Simulation summary

compound; symmetry; case; observed; functional; remark; calculated band gap [eV]
Ag2CuSn; Pmn21; at 5 GPa; -; DFT (LDA); -; 0.00
disodium oxide; Pn-3m; -; -; r2SCANh; -; 1.72
Pb2ZrTiO6; R3m; -; -; hybrid DFT (HSE06); -; 4.13
WVS3Te; P3m1; at the lattice parameters of WMoS3Te; -; PBE+D3(BJ); -; 0.00
wolframite nickel(II) tungstate; -; uniaxially strained by +1.5% along [001]; unstrained NiWO4 (wolframite, P2/c): band gap = 2.97 eV; DFT-PBEsol; -; 0.31
BaCaZr2O6; P4/mmm; at the lattice parameters of BaSrZr2O6; -; HSE06@PBE; -; 5.11
aluminium niobate; P-4m2; under 12 GPa; -; mBJ; -; 3.21
hexagonal boron nitride; -; -; band gap = 6.4 eV (hexagonal, approximate); HSE06@PBE; -; 4.81
PtNiGeSi; Pm; under 10 GPa; -; SCAN; -; 0.00
NaHZnSiO4; P2_12_12_1; +2.25% biaxial strain parallel to (100); -; HSE06@PBE; -; 5.31
CsRbSnBr3I3; C2; -; -; HSE06@PBE; -; 1.38
ZrWC2; R-3m; -; -; DFT (r2SCAN); -; 0.00
ordered InSe0.5S0.5; P-6m2; -; -; vdW-DF-C09; -; 0.39
yttrium trihydride; Fm-3m; +2.4% biaxial strain parallel to (001); unstrained YH3 (hexagonal, P-3c1): band gap = 2.6 eV; DFT (r2SCAN); -; 0.00
HfSi5N8; I-4; -; -; DFT-PBEsol; -; 3.30
SrLi; Pm-3m; -; -; DFT-PBEsol; -; 0.00
4H-zinc(II) selenide; P6_3mc; -; ZnSe (F-43m): band gap = 2.58 eV (298 K, direct); PBE0@PBE; -; 3.12
NbReS2Te2; Pmn21; +2.4% biaxial strain in the (001) plane, other dimensions held; -; r2SCAN+D3(BJ); -; 0.00
ordered GaAs0.75Sb0.25; R3m; -; GaAs0.75Sb0.25 (alloy, F-43m): band gap = 1.08 eV (film, 300 K, photoemission); hybrid DFT (HSE06); -; 0.42
Na2NbBiO6; R3; -; -; DFT-PBE; -; 1.58
2H-tin(IV) sulfide; P-3m1; -; band gap = 2.1 eV (n-type); GW (G0W0@PBE); -; 2.07
ordered Mg0.5Cd0.5S; P3m1; -; -; PBE0@PBE; -; 3.69
RbFe2Bi2; I4/mmm; spins alternating (100) planes; -; DFT (r2SCAN); -; 0.00
Mo2SSe2Te; P3m1; -; -; B3LYP; -; 1.28
SbB2P3; P3m1; -; -; DFT-PBE; -; 0.00
rock-salt magnesia; -; +1.6% biaxial strain parallel to (111); unstrained MgO (Fm-3m): band gap = 8.0 eV (probably optical gap); GW (G0W0@PBE); -; 6.47
ordered Mg0.25Zn0.75Se; Pmm2; -; -; HSE06@PBE; -; 2.39
ordered Na0.5Li0.5S; P6_3/mmc; -; -; hybrid DFT (HSE06); -; 2.02
GaBP2; P3m1; -; -; WC; doubtful: the gap is so narrow that the bands may be crossed or inverted; 0.14
Ba3In2O5F2; I4/mmm; -; -; DFT (r2SCAN); -; 2.42
Ag2InGaO4; P2/m; -; -; r2SCAN+D4; -; 0.79
SbGaS2Te; Imm2; under 2 GPa; -; WC; -; 0.00